Computed values

OsSi7O16 [P1]
functional: r2SCAN
volume: 15.1 Å³/atom

Nb<sub>2</sub>ZnSr<sub>3</sub>O<sub>9</sub>(01-12) slab [P-3m1, no. 164]
functional: r2SCAN
ionization potential: 5.81 eV

Rb4IrO4 [C2/m]
functional: r2SCAN
largest atomic moment: 1.17 μB
magnetisation: 0.00 T
lead of parallel spins over the best other order: -2 meV per magnetic atom

LaPt2Ge2 [P21/c], (102) surface
functional: r2SCAN
surface energy: 1.22 J/m2

Sr<sub>4</sub>Sb<sub>2</sub>Te(112) slab [I-42d, no. 122]
functional: r2SCAN
surface energy: 0.60 J/m2

CeCs<sub>2</sub>O<sub>3</sub> [Cmc2<sub>1</sub>, no. 36]
functional: r2SCAN
magnetic moment: 0.00 μB/atom

Tm<sub>3</sub>Sb [P4<sub>2</sub>/n, no. 86]
functional: r2SCAN
remark: 4f levels left out
theoretical band gap: 0.00 eV

GaBe<sub>2</sub>CuS<sub>4</sub>(103) slab [I-4, no. 82]
functional: r2SCAN
surface energy: 0.76 J/m2